Simulation summary

Task: estimate the r²SCAN result for grain boundary diffusion of In along the Σ3(111)[1-10] symmetric tilt boundary of fcc Cu (remark: this method missed its lab check).
Answer: activation energy including any defect formation (along [1-10]) 1.67 eV, activation energy including any defect formation (along [11-2]) 1.67 eV, activation energy in the easiest direction minus the bulk's -0.03 eV and activation energy in the easiest direction minus the bulk's, plus the segregation energy -0.02 eV

Task: estimate the r²SCAN result for Ta diffusion in fcc Ir (bulk) (remark: this method missed its lab check).
Answer: activation energy including any defect formation 4.38 eV

Task: estimate the RPBE result for grain boundary diffusion of Mo along the Σ3(111)[1-10] symmetric tilt boundary of fcc Rh (remark: the same calculation in r2SCAN missed its lab check).
Answer: activation energy including any defect formation (along [1-10]) 3.24 eV, activation energy including any defect formation (along [11-2]) 3.24 eV, activation energy in the easiest direction minus the bulk's -0.44 eV and activation energy in the easiest direction minus the bulk's, plus the segregation energy -0.50 eV

Task: estimate the RPBE result for Sn diffusion along the coincidence interface of Cu(111) with bcc Ta(110) (14:10 lattice match, 10.2° rotation, strains of 3.1% and -2.7% in Ta) (remark: the same calculation in r2SCAN missed its lab check; an idealized interface; may depend on the cell's width).
Answer: activation energy including any defect formation (along [-101]) 1.42 eV, activation energy including any defect formation (along [1-21]) 1.42 eV, activation energy in the easiest direction minus the bulk's -0.04 eV and activation energy in the easiest direction minus the bulk's, plus the segregation energy -0.48 eV

Q: What does RPBE give for Mn diffusion along the coincidence interface of Ru(0001) with Ti-terminated TiN(111) (matched at 16:13 surface cells, rotated by 13.9°, TiN strained by 0.3% and 0.3%) (remark: the same calculation in r2SCAN missed its lab check; an idealized interface)?
A: The activation energy including any defect formation (along [2-1-10]) is 3.75 eV, the activation energy including any defect formation (along [01-10]) is 3.75 eV, the activation energy in the easiest direction minus the bulk's is -0.88 eV and the activation energy in the easiest direction minus the bulk's, plus the segregation energy is -0.98 eV.

Task: estimate the r²SCAN result for B diffusion along the Σ9 (221)[1-10] STGB in bcc Mo (remark: this method missed its lab check).
Answer: activation energy including any defect formation (along [1-10]) 1.53 eV, activation energy including any defect formation (along [11-4]) 2.25 eV, activation energy in the easiest direction minus the bulk's 0.24 eV and activation energy in the easiest direction minus the bulk's, plus the segregation energy -2.70 eV